crystal & space group & system & functional & remark & result \\
\hline
Sr2Pd2GeP & P-6m2 & wavelength: 633, thickness: 10 & GGA-PBEsol & - & CIE b* 13; C* (CIE L*C*h) 13; fraction of incident solar radiation absorbed by a flat surface 41 %; T$_{vis}$ (daylight, 10 nm thick film) 53 %; width of the hyperbolic energy window 0.98 eV; ΔR between polarizations at 633 nm 41 points \\
NaGeP & R3m & - & r²SCAN & without LO-TO splitting & highest-frequency Γ mode without LO–TO splitting 368 cm^-1 \\